Relaxed structures from a DFT study of these cases:
- a 2-atom Nb cluster on bare ZrN(100)
- a single Nb adatom on bare ZrN(100)
- a 3-atom Nb cluster on bare ZrN(100)
- a 4-atom Nb cluster on bare ZrN(100)
- a 5-atom Nb cluster on bare ZrN(100)
- a 6-atom Nb cluster on bare ZrN(100)

They can include metastable forms and reference structures, such as a clean host or a free molecule. Learned potentials proposed many of the starting structures, and made any amorphous part.

A slab (N52Nb4Zr52, net moment 3.2 μB), relaxed in r2SCAN+rVV10 with the first 52 atoms held:
108
Lattice="11.6696 0 0 0 11.6696 0 0 0 25.4" pbc="T T F"
N 0 0 2
Zr 2.244 0.449 2
N 4.488 0.898 2
Zr 6.732 1.346 2
N 8.977 1.795 2
Zr 11.221 2.244 2
N 1.795 2.693 2
Zr 4.04 3.142 2
N 6.284 3.591 2
Zr 8.528 4.04 2
N 10.772 4.488 2
Zr 1.346 4.937 2
N 3.591 5.386 2
Zr 5.835 5.835 2
N 8.079 6.284 2
Zr 10.323 6.732 2
N 0.898 7.181 2
Zr 3.142 7.63 2
N 5.386 8.079 2
Zr 7.63 8.528 2
N 9.874 8.977 2
Zr 0.449 9.425 2
N 2.693 9.874 2
Zr 4.937 10.323 2
N 7.181 10.772 2
Zr 9.425 11.221 2
Zr 0 0 4.289
N 2.244 0.449 4.289
Zr 4.488 0.898 4.289
N 6.732 1.346 4.289
Zr 8.977 1.795 4.289
N 11.221 2.244 4.289
Zr 1.795 2.693 4.289
N 4.04 3.142 4.289
Zr 6.284 3.591 4.289
N 8.528 4.04 4.289
Zr 10.772 4.488 4.289
N 1.346 4.937 4.289
Zr 3.591 5.386 4.289
N 5.835 5.835 4.289
Zr 8.079 6.284 4.289
N 10.323 6.732 4.289
Zr 0.898 7.181 4.289
N 3.142 7.63 4.289
Zr 5.386 8.079 4.289
N 7.63 8.528 4.289
Zr 9.874 8.977 4.289
N 0.449 9.425 4.289
Zr 2.693 9.874 4.289
N 4.937 10.323 4.289
Zr 7.181 10.772 4.289
N 9.425 11.221 4.289
N 8.977 1.795 6.495
N 0.001 0.001 6.637
Zr 2.244 0.449 6.572
N 4.483 0.894 6.639
Zr 6.713 1.343 6.597
Zr 11.24 2.248 6.597
N 1.8 2.696 6.639
Zr 4.04 3.142 6.572
N 6.283 3.59 6.637
Zr 8.528 4.046 6.622
N 10.77 4.493 6.638
Zr 1.333 4.936 6.561
N 3.587 5.385 6.609
Zr 5.847 5.824 6.572
Zr 10.318 6.732 6.583
N 0.896 7.187 6.61
Zr 3.142 7.63 6.565
N 5.388 8.073 6.61
Zr 7.636 8.528 6.583
Zr 0.436 9.436 6.571
N 2.696 9.875 6.609
Zr 4.95 10.324 6.561
N 7.183 10.767 6.638
Zr 9.425 11.214 6.622
N 8.081 6.284 6.651
N 9.872 8.976 6.651
Zr 8.977 1.795 8.716
Zr 4.448 0.875 8.837
N 6.712 1.339 8.786
N 11.242 2.252 8.787
Zr 1.836 2.716 8.837
Zr 3.575 5.413 8.772
Zr 0.913 7.206 8.778
Zr 5.37 8.054 8.778
Zr 2.709 9.847 8.772
N 2.269 0.429 8.889
N 4.015 3.162 8.889
Zr 6.215 3.629 8.902
N 8.528 4.036 8.88
Zr 10.816 4.557 8.903
N 1.363 4.968 8.871
N 5.819 5.836 8.91
Zr 8.065 6.315 8.852
N 10.335 6.75 8.926
N 3.142 7.63 8.92
N 7.618 8.511 8.925
Zr 9.889 8.945 8.852
N 0.464 9.424 8.91
N 4.921 10.292 8.871
Zr 7.138 10.704 8.903
N 9.425 11.225 8.88
Zr 0.069 11.632 8.903
Nb 6.96 1.388 10.86
Nb 10.992 2.203 10.861
Nb 9.282 0.271 10.959
Nb 8.67 3.32 10.959

A slab (N52Nb4Zr52, net moment 0.8 μB), relaxed in r2SCAN+rVV10 with the first 52 atoms held:
108
Lattice="11.6696 0 0 0 11.6696 0 0 0 25.4" pbc="T T F"
N 0 0 2
Zr 2.244 0.449 2
N 4.488 0.898 2
Zr 6.732 1.346 2
N 8.977 1.795 2
Zr 11.221 2.244 2
N 1.795 2.693 2
Zr 4.04 3.142 2
N 6.284 3.591 2
Zr 8.528 4.04 2
N 10.772 4.488 2
Zr 1.346 4.937 2
N 3.591 5.386 2
Zr 5.835 5.835 2
N 8.079 6.284 2
Zr 10.323 6.732 2
N 0.898 7.181 2
Zr 3.142 7.63 2
N 5.386 8.079 2
Zr 7.63 8.528 2
N 9.874 8.977 2
Zr 0.449 9.425 2
N 2.693 9.874 2
Zr 4.937 10.323 2
N 7.181 10.772 2
Zr 9.425 11.221 2
Zr 0 0 4.289
N 2.244 0.449 4.289
Zr 4.488 0.898 4.289
N 6.732 1.346 4.289
Zr 8.977 1.795 4.289
N 11.221 2.244 4.289
Zr 1.795 2.693 4.289
N 4.04 3.142 4.289
Zr 6.284 3.591 4.289
N 8.528 4.04 4.289
Zr 10.772 4.488 4.289
N 1.346 4.937 4.289
Zr 3.591 5.386 4.289
N 5.835 5.835 4.289
Zr 8.079 6.284 4.289
N 10.323 6.732 4.289
Zr 0.898 7.181 4.289
N 3.142 7.63 4.289
Zr 5.386 8.079 4.289
N 7.63 8.528 4.289
Zr 9.874 8.977 4.289
N 0.449 9.425 4.289
Zr 2.693 9.874 4.289
N 4.937 10.323 4.289
Zr 7.181 10.772 4.289
N 9.425 11.221 4.289
Zr 2.249 0.458 6.566
N 4.484 0.897 6.611
Zr 11.224 2.243 6.588
N 1.8 2.692 6.645
N 6.293 3.6 6.571
Zr 8.524 4.037 6.554
N 10.779 4.491 6.625
Zr 1.367 4.931 6.565
Zr 5.837 5.827 6.554
N 8.079 6.29 6.648
Zr 10.325 6.737 6.571
N 0.897 7.171 6.602
Zr 3.137 7.609 6.576
N 5.385 8.082 6.619
Zr 7.633 8.545 6.578
N 9.87 8.984 6.611
Zr 0.44 9.419 6.575
N 2.695 9.868 6.609
Zr 4.943 10.339 6.561
N 7.176 10.782 6.647
Zr 9.409 11.229 6.568
N 11.665 11.667 6.614
Zr 6.727 1.35 6.666
N 8.977 1.799 6.659
Zr 4.043 3.136 6.667
N 3.599 5.378 6.657
Zr 6.343 3.671 8.847
N 8.601 4.072 8.784
Zr 10.777 4.511 8.787
N 5.836 5.909 8.786
Zr 8.091 6.309 8.845
Zr 0.888 7.184 8.775
Zr 5.383 8.088 8.784
Zr 9.885 8.97 8.782
Zr 2.659 9.828 8.771
Zr 0.002 11.645 8.78
N 2.21 0.401 8.867
Zr 4.404 0.779 8.881
N 6.733 1.358 8.881
Zr 9.021 1.817 8.897
N 11.221 2.245 8.94
Zr 1.756 2.688 8.868
N 4.051 3.145 8.882
N 1.341 4.945 8.865
Zr 3.597 5.426 8.895
N 10.327 6.732 8.917
N 3.142 7.618 8.929
N 7.626 8.532 8.925
N 0.435 9.418 8.929
N 4.906 10.283 8.86
Zr 7.195 10.741 8.868
N 9.433 11.211 8.867
Nb 6.489 1.604 10.939
Nb 4.372 3.017 10.939
Nb 6.796 4.359 11.592
Nb 6.001 3.162 13.223

A slab (N52Nb4Zr52, net moment 1.8 μB), relaxed in RPBE with the first 52 atoms held:
108
Lattice="11.6696 0 0 0 11.6696 0 0 0 25.4" pbc="T T F"
N 0 0 2
Zr 2.244 0.449 2
N 4.488 0.898 2
Zr 6.732 1.346 2
N 8.977 1.795 2
Zr 11.221 2.244 2
N 1.795 2.693 2
Zr 4.04 3.142 2
N 6.284 3.591 2
Zr 8.528 4.04 2
N 10.772 4.488 2
Zr 1.346 4.937 2
N 3.591 5.386 2
Zr 5.835 5.835 2
N 8.079 6.284 2
Zr 10.323 6.732 2
N 0.898 7.181 2
Zr 3.142 7.63 2
N 5.386 8.079 2
Zr 7.63 8.528 2
N 9.874 8.977 2
Zr 0.449 9.425 2
N 2.693 9.874 2
Zr 4.937 10.323 2
N 7.181 10.772 2
Zr 9.425 11.221 2
Zr 0 0 4.289
N 2.244 0.449 4.289
Zr 4.488 0.898 4.289
N 6.732 1.346 4.289
Zr 8.977 1.795 4.289
N 11.221 2.244 4.289
Zr 1.795 2.693 4.289
N 4.04 3.142 4.289
Zr 6.284 3.591 4.289
N 8.528 4.04 4.289
Zr 10.772 4.488 4.289
N 1.346 4.937 4.289
Zr 3.591 5.386 4.289
N 5.835 5.835 4.289
Zr 8.079 6.284 4.289
N 10.323 6.732 4.289
Zr 0.898 7.181 4.289
N 3.142 7.63 4.289
Zr 5.386 8.079 4.289
N 7.63 8.528 4.289
Zr 9.874 8.977 4.289
N 0.449 9.425 4.289
Zr 2.693 9.874 4.289
N 4.937 10.323 4.289
Zr 7.181 10.772 4.289
N 9.425 11.221 4.289
N 8.976 1.795 6.54
Zr 2.243 0.446 6.614
Zr 6.716 1.343 6.634
Zr 11.238 2.247 6.634
Zr 4.041 3.145 6.614
Zr 1.335 4.939 6.601
N 3.588 5.387 6.631
Zr 5.844 5.825 6.611
Zr 10.32 6.732 6.624
N 0.897 7.187 6.632
Zr 3.142 7.63 6.6
N 5.386 8.073 6.632
Zr 7.633 8.528 6.624
Zr 0.44 9.435 6.611
N 2.696 9.873 6.631
Zr 4.949 10.321 6.601
N 0 0.001 6.668
N 4.486 0.894 6.652
N 1.798 2.696 6.652
N 6.284 3.589 6.668
Zr 8.528 4.043 6.661
N 10.77 4.491 6.668
N 8.081 6.282 6.665
N 9.872 8.978 6.665
N 7.183 10.769 6.668
Zr 9.425 11.217 6.66
Zr 8.976 1.795 8.78
Zr 3.574 5.409 8.824
Zr 0.912 7.205 8.829
Zr 5.372 8.055 8.83
Zr 2.709 9.851 8.824
Zr 4.439 0.875 8.864
N 6.713 1.341 8.868
N 11.24 2.25 8.868
Zr 1.845 2.715 8.865
Zr 6.213 3.636 8.95
Zr 8.064 6.323 8.879
Zr 9.889 8.937 8.879
Zr 0.071 11.624 8.949
N 2.264 0.43 8.978
N 4.02 3.161 8.978
N 8.528 4.042 8.983
Zr 10.817 4.562 8.95
N 1.364 4.965 8.958
N 5.821 5.84 8.996
N 10.335 6.747 9.01
N 3.142 7.63 8.994
N 7.618 8.514 9.011
N 0.463 9.42 8.996
N 4.92 10.295 8.959
Zr 7.136 10.698 8.95
N 9.425 11.218 8.982
Nb 6.955 1.389 10.961
Nb 10.998 2.201 10.961
Nb 9.274 0.302 11.092
Nb 8.679 3.289 11.092

A slab (N52Nb4Zr52, net moment 1.5 μB), relaxed in PBEsol with the first 52 atoms held:
108
Lattice="11.6696 0 0 0 11.6696 0 0 0 25.4" pbc="T T F"
N 0 0 2
Zr 2.244 0.449 2
N 4.488 0.898 2
Zr 6.732 1.346 2
N 8.977 1.795 2
Zr 11.221 2.244 2
N 1.795 2.693 2
Zr 4.04 3.142 2
N 6.284 3.591 2
Zr 8.528 4.04 2
N 10.772 4.488 2
Zr 1.346 4.937 2
N 3.591 5.386 2
Zr 5.835 5.835 2
N 8.079 6.284 2
Zr 10.323 6.732 2
N 0.898 7.181 2
Zr 3.142 7.63 2
N 5.386 8.079 2
Zr 7.63 8.528 2
N 9.874 8.977 2
Zr 0.449 9.425 2
N 2.693 9.874 2
Zr 4.937 10.323 2
N 7.181 10.772 2
Zr 9.425 11.221 2
Zr 0 0 4.289
N 2.244 0.449 4.289
Zr 4.488 0.898 4.289
N 6.732 1.346 4.289
Zr 8.977 1.795 4.289
N 11.221 2.244 4.289
Zr 1.795 2.693 4.289
N 4.04 3.142 4.289
Zr 6.284 3.591 4.289
N 8.528 4.04 4.289
Zr 10.772 4.488 4.289
N 1.346 4.937 4.289
Zr 3.591 5.386 4.289
N 5.835 5.835 4.289
Zr 8.079 6.284 4.289
N 10.323 6.732 4.289
Zr 0.898 7.181 4.289
N 3.142 7.63 4.289
Zr 5.386 8.079 4.289
N 7.63 8.528 4.289
Zr 9.874 8.977 4.289
N 0.449 9.425 4.289
Zr 2.693 9.874 4.289
N 4.937 10.323 4.289
Zr 7.181 10.772 4.289
N 9.425 11.221 4.289
N 8.977 1.795 6.47
Zr 1.335 4.936 6.543
Zr 3.142 7.63 6.54
Zr 4.949 10.324 6.543
N 0.003 0 6.604
Zr 2.242 0.446 6.555
N 4.483 0.895 6.593
Zr 6.714 1.343 6.569
Zr 11.24 2.248 6.569
N 1.801 2.695 6.593
Zr 4.041 3.145 6.555
N 6.281 3.591 6.604
Zr 8.528 4.045 6.598
N 10.772 4.494 6.604
N 3.588 5.389 6.578
Zr 5.845 5.824 6.551
N 8.081 6.286 6.604
Zr 10.32 6.731 6.561
N 0.898 7.187 6.578
N 5.385 8.073 6.579
Zr 7.633 8.529 6.561
N 9.872 8.974 6.604
Zr 0.439 9.437 6.55
N 2.696 9.871 6.578
N 7.182 10.767 6.604
Zr 9.425 11.215 6.598
Zr 8.977 1.795 8.654
Zr 3.574 5.405 8.726
Zr 0.91 7.205 8.729
Zr 5.373 8.056 8.729
Zr 2.709 9.855 8.726
Zr 4.439 0.877 8.761
N 6.716 1.34 8.765
N 11.238 2.25 8.765
Zr 1.845 2.713 8.761
Zr 6.211 3.639 8.831
Zr 10.817 4.565 8.83
N 1.363 4.967 8.848
Zr 8.065 6.325 8.773
Zr 9.889 8.935 8.772
N 4.92 10.293 8.848
Zr 7.136 10.696 8.83
Zr 0.072 11.622 8.831
N 2.264 0.429 8.866
N 4.02 3.162 8.866
N 8.53 4.032 8.878
N 5.82 5.842 8.877
N 10.334 6.748 8.889
N 3.142 7.63 8.869
N 7.619 8.512 8.889
N 0.464 9.418 8.877
N 9.423 11.229 8.878
Nb 6.977 1.393 10.798
Nb 10.977 2.198 10.798
Nb 9.275 0.302 10.91
Nb 8.678 3.289 10.91

A slab (N52Nb4Zr52, net moment 0.6 μB), relaxed in RPBE with the first 52 atoms held:
108
Lattice="11.6696 0 0 0 11.6696 0 0 0 25.4" pbc="T T F"
N 0 0 2
Zr 2.244 0.449 2
N 4.488 0.898 2
Zr 6.732 1.346 2
N 8.977 1.795 2
Zr 11.221 2.244 2
N 1.795 2.693 2
Zr 4.04 3.142 2
N 6.284 3.591 2
Zr 8.528 4.04 2
N 10.772 4.488 2
Zr 1.346 4.937 2
N 3.591 5.386 2
Zr 5.835 5.835 2
N 8.079 6.284 2
Zr 10.323 6.732 2
N 0.898 7.181 2
Zr 3.142 7.63 2
N 5.386 8.079 2
Zr 7.63 8.528 2
N 9.874 8.977 2
Zr 0.449 9.425 2
N 2.693 9.874 2
Zr 4.937 10.323 2
N 7.181 10.772 2
Zr 9.425 11.221 2
Zr 0 0 4.289
N 2.244 0.449 4.289
Zr 4.488 0.898 4.289
N 6.732 1.346 4.289
Zr 8.977 1.795 4.289
N 11.221 2.244 4.289
Zr 1.795 2.693 4.289
N 4.04 3.142 4.289
Zr 6.284 3.591 4.289
N 8.528 4.04 4.289
Zr 10.772 4.488 4.289
N 1.346 4.937 4.289
Zr 3.591 5.386 4.289
N 5.835 5.835 4.289
Zr 8.079 6.284 4.289
N 10.323 6.732 4.289
Zr 0.898 7.181 4.289
N 3.142 7.63 4.289
Zr 5.386 8.079 4.289
N 7.63 8.528 4.289
Zr 9.874 8.977 4.289
N 0.449 9.425 4.289
Zr 2.693 9.874 4.289
N 4.937 10.323 4.289
Zr 7.181 10.772 4.289
N 9.425 11.221 4.289
Zr 2.248 0.454 6.607
N 4.485 0.898 6.643
Zr 11.224 2.243 6.625
N 6.292 3.599 6.624
Zr 8.521 4.037 6.596
N 10.776 4.491 6.645
Zr 1.364 4.932 6.605
Zr 5.836 5.823 6.595
Zr 10.328 6.737 6.61
N 0.899 7.173 6.627
Zr 3.137 7.613 6.612
N 5.386 8.079 6.64
Zr 7.633 8.543 6.615
N 9.87 8.984 6.635
Zr 0.44 9.419 6.611
N 2.692 9.867 6.632
Zr 4.939 10.337 6.6
Zr 9.413 11.228 6.609
N 11.666 11.667 6.637
Zr 6.724 1.354 6.723
N 8.974 1.799 6.687
N 1.802 2.691 6.67
Zr 4.048 3.135 6.724
N 3.599 5.376 6.687
N 8.079 6.29 6.666
N 7.176 10.783 6.671
Zr 10.779 4.511 8.831
Zr 0.887 7.179 8.828
Zr 5.382 8.088 8.827
Zr 9.885 8.971 8.833
Zr 2.659 9.826 8.823
Zr 11.668 11.646 8.831
Zr 4.397 0.768 8.933
Zr 9.024 1.815 8.932
Zr 1.747 2.689 8.908
Zr 6.351 3.683 8.944
N 8.594 4.076 8.872
Zr 3.594 5.429 8.93
N 5.842 5.904 8.872
Zr 8.097 6.316 8.875
N 4.907 10.28 8.949
Zr 7.198 10.733 8.905
N 2.207 0.401 8.955
N 6.732 1.354 8.977
N 11.219 2.245 9.023
N 4.046 3.143 8.977
N 1.341 4.943 8.96
N 10.331 6.733 9.001
N 3.142 7.618 9.009
N 7.627 8.533 9.008
N 0.435 9.416 9.004
N 9.431 11.209 8.962
Nb 6.455 1.576 11.048
Nb 4.357 2.974 11.049
Nb 6.753 4.293 11.859
Nb 5.919 3.038 13.442

A slab (N52Nb4Zr52), relaxed in PBEsol with the first 52 atoms held:
108
Lattice="11.6696 0 0 0 11.6696 0 0 0 25.4" pbc="T T F"
N 0 0 2
Zr 2.244 0.449 2
N 4.488 0.898 2
Zr 6.732 1.346 2
N 8.977 1.795 2
Zr 11.221 2.244 2
N 1.795 2.693 2
Zr 4.04 3.142 2
N 6.284 3.591 2
Zr 8.528 4.04 2
N 10.772 4.488 2
Zr 1.346 4.937 2
N 3.591 5.386 2
Zr 5.835 5.835 2
N 8.079 6.284 2
Zr 10.323 6.732 2
N 0.898 7.181 2
Zr 3.142 7.63 2
N 5.386 8.079 2
Zr 7.63 8.528 2
N 9.874 8.977 2
Zr 0.449 9.425 2
N 2.693 9.874 2
Zr 4.937 10.323 2
N 7.181 10.772 2
Zr 9.425 11.221 2
Zr 0 0 4.289
N 2.244 0.449 4.289
Zr 4.488 0.898 4.289
N 6.732 1.346 4.289
Zr 8.977 1.795 4.289
N 11.221 2.244 4.289
Zr 1.795 2.693 4.289
N 4.04 3.142 4.289
Zr 6.284 3.591 4.289
N 8.528 4.04 4.289
Zr 10.772 4.488 4.289
N 1.346 4.937 4.289
Zr 3.591 5.386 4.289
N 5.835 5.835 4.289
Zr 8.079 6.284 4.289
N 10.323 6.732 4.289
Zr 0.898 7.181 4.289
N 3.142 7.63 4.289
Zr 5.386 8.079 4.289
N 7.63 8.528 4.289
Zr 9.874 8.977 4.289
N 0.449 9.425 4.289
Zr 2.693 9.874 4.289
N 4.937 10.323 4.289
Zr 7.181 10.772 4.289
N 9.425 11.221 4.289
Zr 2.249 0.455 6.55
N 6.293 3.6 6.537
Zr 8.522 4.04 6.538
Zr 1.366 4.934 6.546
Zr 5.838 5.825 6.538
Zr 10.325 6.736 6.549
Zr 3.138 7.616 6.549
Zr 0.44 9.42 6.548
Zr 4.941 10.339 6.544
Zr 9.412 11.227 6.549
N 4.483 0.896 6.582
Zr 6.724 1.352 6.637
N 8.978 1.8 6.618
Zr 11.226 2.244 6.559
N 1.799 2.692 6.606
Zr 4.046 3.135 6.637
N 10.777 4.492 6.589
N 3.599 5.381 6.619
N 8.081 6.29 6.614
N 0.897 7.176 6.574
N 5.386 8.081 6.585
Zr 7.633 8.54 6.555
N 9.871 8.982 6.581
N 2.692 9.868 6.578
N 7.176 10.779 6.607
N 11.666 11.668 6.58
Zr 10.779 4.51 8.735
Zr 0.89 7.179 8.726
Zr 5.383 8.091 8.733
Zr 9.883 8.973 8.732
Zr 2.662 9.833 8.725
Zr 0.001 11.649 8.729
N 2.21 0.403 8.848
Zr 4.396 0.768 8.818
Zr 9.023 1.82 8.81
Zr 1.749 2.694 8.79
Zr 6.345 3.674 8.782
N 8.603 4.07 8.772
Zr 3.6 5.431 8.809
N 5.834 5.91 8.772
Zr 8.089 6.307 8.793
N 4.907 10.286 8.844
Zr 7.2 10.736 8.788
N 6.736 1.357 8.862
N 11.221 2.245 8.892
N 4.048 3.149 8.861
N 1.342 4.945 8.85
N 10.331 6.735 8.875
N 3.142 7.62 8.881
N 7.629 8.534 8.883
N 0.436 9.417 8.878
N 9.432 11.209 8.851
Nb 6.467 1.633 10.883
Nb 4.402 3.007 10.882
Nb 6.832 4.425 11.504
Nb 6.061 3.258 13.11

A slab (N52Nb5Zr52, net moment 3.8 μB), relaxed in r2SCAN+rVV10 with the first 52 atoms held:
109
Lattice="11.6696 0 0 0 11.6696 0 0 0 25.4" pbc="T T F"
N 0 0 2
Zr 2.244 0.449 2
N 4.488 0.898 2
Zr 6.732 1.346 2
N 8.977 1.795 2
Zr 11.221 2.244 2
N 1.795 2.693 2
Zr 4.04 3.142 2
N 6.284 3.591 2
Zr 8.528 4.04 2
N 10.772 4.488 2
Zr 1.346 4.937 2
N 3.591 5.386 2
Zr 5.835 5.835 2
N 8.079 6.284 2
Zr 10.323 6.732 2
N 0.898 7.181 2
Zr 3.142 7.63 2
N 5.386 8.079 2
Zr 7.63 8.528 2
N 9.874 8.977 2
Zr 0.449 9.425 2
N 2.693 9.874 2
Zr 4.937 10.323 2
N 7.181 10.772 2
Zr 9.425 11.221 2
Zr 0 0 4.289
N 2.244 0.449 4.289
Zr 4.488 0.898 4.289
N 6.732 1.346 4.289
Zr 8.977 1.795 4.289
N 11.221 2.244 4.289
Zr 1.795 2.693 4.289
N 4.04 3.142 4.289
Zr 6.284 3.591 4.289
N 8.528 4.04 4.289
Zr 10.772 4.488 4.289
N 1.346 4.937 4.289
Zr 3.591 5.386 4.289
N 5.835 5.835 4.289
Zr 8.079 6.284 4.289
N 10.323 6.732 4.289
Zr 0.898 7.181 4.289
N 3.142 7.63 4.289
Zr 5.386 8.079 4.289
N 7.63 8.528 4.289
Zr 9.874 8.977 4.289
N 0.449 9.425 4.289
Zr 2.693 9.874 4.289
N 4.937 10.323 4.289
Zr 7.181 10.772 4.289
N 9.425 11.221 4.289
N 4.49 0.901 6.509
Zr 1.349 4.932 6.546
Zr 2.22 0.443 6.592
Zr 6.763 1.354 6.62
N 1.794 2.703 6.585
Zr 4.044 3.154 6.612
N 6.291 3.596 6.644
Zr 8.532 4.021 6.569
N 3.594 5.398 6.645
Zr 5.841 5.838 6.572
N 8.081 6.282 6.616
Zr 10.322 6.709 6.565
N 0.897 7.18 6.613
Zr 3.148 7.645 6.581
N 5.384 8.083 6.645
Zr 7.613 8.538 6.564
N 9.871 8.97 6.617
Zr 0.459 9.433 6.557
N 2.692 9.873 6.633
Zr 4.929 10.325 6.628
N 7.177 10.772 6.644
Zr 9.419 11.233 6.565
N 11.658 11.663 6.608
N 8.985 1.79 6.666
Zr 11.218 2.237 6.674
N 10.777 4.481 6.651
N 2.224 0.454 8.749
Zr 4.465 0.909 8.741
N 6.747 1.353 8.817
N 8.531 4.066 8.849
N 1.365 5.003 8.818
Zr 3.597 5.46 8.845
Zr 8.091 6.307 8.778
Zr 0.889 7.168 8.776
Zr 5.401 8.055 8.846
Zr 9.872 8.926 8.768
N 9.413 11.147 8.826
N 11.251 2.221 8.856
Zr 1.801 2.818 8.882
N 4.057 3.171 8.866
Zr 6.319 3.665 8.911
Zr 10.771 4.519 8.883
N 5.86 5.857 8.914
N 10.328 6.718 8.93
N 3.129 7.627 8.933
N 7.647 8.518 8.904
N 0.423 9.383 8.871
Zr 2.651 9.8 8.901
N 4.911 10.344 8.888
Zr 7.222 10.718 8.91
Zr 11.618 11.583 8.893
Zr 9.003 1.798 8.963
Nb 2.265 0.645 10.805
Nb 6.438 1.29 10.878
Nb 11.556 2.046 10.865
Nb 4.13 2.559 10.939
Nb 4.803 11.013 10.951

A slab (N52Nb5Zr52, net moment 3.6 μB), relaxed in r2SCAN+rVV10 with the first 52 atoms held:
109
Lattice="11.6696 0 0 0 11.6696 0 0 0 25.4" pbc="T T F"
N 0 0 2
Zr 2.244 0.449 2
N 4.488 0.898 2
Zr 6.732 1.346 2
N 8.977 1.795 2
Zr 11.221 2.244 2
N 1.795 2.693 2
Zr 4.04 3.142 2
N 6.284 3.591 2
Zr 8.528 4.04 2
N 10.772 4.488 2
Zr 1.346 4.937 2
N 3.591 5.386 2
Zr 5.835 5.835 2
N 8.079 6.284 2
Zr 10.323 6.732 2
N 0.898 7.181 2
Zr 3.142 7.63 2
N 5.386 8.079 2
Zr 7.63 8.528 2
N 9.874 8.977 2
Zr 0.449 9.425 2
N 2.693 9.874 2
Zr 4.937 10.323 2
N 7.181 10.772 2
Zr 9.425 11.221 2
Zr 0 0 4.289
N 2.244 0.449 4.289
Zr 4.488 0.898 4.289
N 6.732 1.346 4.289
Zr 8.977 1.795 4.289
N 11.221 2.244 4.289
Zr 1.795 2.693 4.289
N 4.04 3.142 4.289
Zr 6.284 3.591 4.289
N 8.528 4.04 4.289
Zr 10.772 4.488 4.289
N 1.346 4.937 4.289
Zr 3.591 5.386 4.289
N 5.835 5.835 4.289
Zr 8.079 6.284 4.289
N 10.323 6.732 4.289
Zr 0.898 7.181 4.289
N 3.142 7.63 4.289
Zr 5.386 8.079 4.289
N 7.63 8.528 4.289
Zr 9.874 8.977 4.289
N 0.449 9.425 4.289
Zr 2.693 9.874 4.289
N 4.937 10.323 4.289
Zr 7.181 10.772 4.289
N 9.425 11.221 4.289
N 0 0 6.568
Zr 2.246 0.447 6.632
N 4.491 0.899 6.644
Zr 6.731 1.337 6.575
N 8.973 1.794 6.62
Zr 11.223 2.246 6.632
N 1.794 2.697 6.62
Zr 4.024 3.128 6.559
N 6.279 3.587 6.615
Zr 8.541 4.024 6.559
N 10.771 4.491 6.644
Zr 1.337 4.939 6.575
N 3.587 5.391 6.615
Zr 5.835 5.835 6.562
N 8.083 6.279 6.615
Zr 10.332 6.731 6.575
N 0.899 7.178 6.644
Zr 3.128 7.646 6.559
N 5.391 8.083 6.615
Zr 7.646 8.542 6.559
N 9.876 8.973 6.62
Zr 0.446 9.424 6.632
N 2.697 9.876 6.62
Zr 4.939 10.332 6.575
N 7.178 10.771 6.644
Zr 9.424 11.223 6.632
N 2.251 0.451 8.8
N 11.219 2.252 8.8
Zr 6.26 3.612 8.77
Zr 3.612 5.41 8.77
Zr 8.058 6.26 8.77
Zr 5.41 8.058 8.77
N 0.451 9.418 8.8
N 9.418 11.219 8.8
Zr 0 0 8.891
Zr 4.505 0.911 8.888
N 6.698 1.375 8.883
Zr 8.906 1.84 8.902
Zr 1.839 2.764 8.902
N 4.056 3.182 8.865
N 8.487 4.056 8.864
Zr 10.759 4.505 8.889
N 1.375 4.972 8.883
N 5.835 5.835 8.922
N 10.295 6.698 8.883
Zr 0.91 7.164 8.888
N 3.182 7.614 8.865
N 7.614 8.488 8.865
Zr 9.83 8.906 8.902
Zr 2.764 9.83 8.902
N 4.971 10.295 8.883
Zr 7.164 10.759 8.888
Nb 2.151 0.43 10.89
Nb 11.239 2.151 10.89
Nb 0.43 9.52 10.89
Nb 9.519 11.239 10.89
Nb 0 0 12.068
